Na4BaTe2 in R3m | r²SCAN+rVV10 | intermediate-to-maximum principal plasma frequency ratio: 1
NaMg2Au in Fm-3m | r2SCAN meta-GGA | intermediate-to-maximum principal plasma frequency ratio: 1
B2 PdAl in Pm-3m | r²SCAN+rVV10 | intermediate-to-maximum principal plasma frequency ratio: 1
NaW2O6 in Fm-3m | r2SCAN meta-GGA | intermediate-to-maximum principal plasma frequency ratio: 1 | avg. imaginary dielectric constant from band-to-band transitions (800–2500 nm): 0.3 | volume-normalized absorption cross-section of a small spherical particle in water, averaged over λ = 700–1350 nm: 49.2 μm² per μm³ | volume-normalized absorption cross-section of a small spherical particle in water, averaged over λ = 400–700 nm: 3.6 μm² per μm³
Mg2Sb in F-43m | r2SCAN meta-GGA | intermediate-to-maximum principal plasma frequency ratio: 1
Cu3MgS8 in C2/m | r2SCAN meta-GGA | intermediate-to-maximum principal plasma frequency ratio: 0.84 | avg. imaginary dielectric constant from band-to-band transitions (800–2500 nm): 11.1 | volume-normalized absorption cross-section of a small spherical particle in water, averaged over λ = 700–1350 nm: 28.4 μm² per μm³ | volume-normalized absorption cross-section of a small spherical particle in water, averaged over λ = 400–700 nm: 10.5 μm² per μm³
half-Heusler MgNiSb | r2SCAN meta-GGA | intermediate-to-maximum principal plasma frequency ratio: 1
Ca2ScO3 in C2/m | r2SCAN meta-GGA | intermediate-to-maximum principal plasma frequency ratio: 1 | avg. imaginary dielectric constant from band-to-band transitions (800–2500 nm): 1.0 | volume-normalized absorption cross-section of a small spherical particle in water, averaged over λ = 700–1350 nm: 45.8 μm² per μm³ | volume-normalized absorption cross-section of a small spherical particle in water, averaged over λ = 400–700 nm: 21.2 μm² per μm³
YMgGa in P-62m | r2SCAN meta-GGA (remark: only rough, in a semimetal) | intermediate-to-maximum principal plasma frequency ratio: 0.56
Li2MgIn in F-43m | r2SCAN meta-GGA | intermediate-to-maximum principal plasma frequency ratio: 1
HfMnB4 in Cmmm, wavelength: 633, thickness: 10 | r2SCAN meta-GGA | intermediate-to-maximum principal plasma frequency ratio: 0.93 | reflectance at 633 nm: 52 % | Q_LSP (−ε′/ε″) at 633 nm: 0.00 | CIELAB lightness: 75 | red–green coordinate a*: 2 | b* color value (+ yellow, − blue): 4
SrCuGe in P-6m2 | r2SCAN meta-GGA | intermediate-to-maximum principal plasma frequency ratio: 1
Y2BiO2 in I4/mmm | r²SCAN+rVV10 | intermediate-to-maximum principal plasma frequency ratio: 1
Li2MgPb3 in Cmmm | r2SCAN meta-GGA | intermediate-to-maximum principal plasma frequency ratio: 0.96
InZrS2 in P-3m1 | r2SCAN meta-GGA | intermediate-to-maximum principal plasma frequency ratio: 1 | avg. imaginary dielectric constant from band-to-band transitions (800–2500 nm): 12.3 | volume-normalized absorption cross-section of a small spherical particle in water, averaged over λ = 700–1350 nm: 12.9 μm² per μm³ | volume-normalized absorption cross-section of a small spherical particle in water, averaged over λ = 400–700 nm: 15.1 μm² per μm³
BaZn in Pm-3m | r2SCAN meta-GGA | intermediate-to-maximum principal plasma frequency ratio: 1